Within GFN1-xTB (tight binding), NiSi2 [#139] (remark: doubtful: it relaxed to a cell whose proportions differ from the given one's by over 8%) is found to have an energy relative to the fluorite phase of 159.9 meV per atom.

ZrO2 [P42/nmc] was studied in DFT (LDA) (remark: doubtful: it includes the strain energy of another functional's geometry), where its energy relative to the fluorite phase equals -8.85 meV per atom.

Within DFT-PBE, anatase HfO2 [I41/amd] is found to have an energy relative to the fluorite phase of -64.27 meV per atom.

Within PET-OMat-S (machine-learned potential), CeO2 [#136] is found to have an energy relative to the fluorite phase of 125.2 meV per atom.